Crystal; Space group; Functional; Heat of formation [eV per atom]
Ir2CuTa; Fm-3m; r2SCAN+D3(BJ); -0.45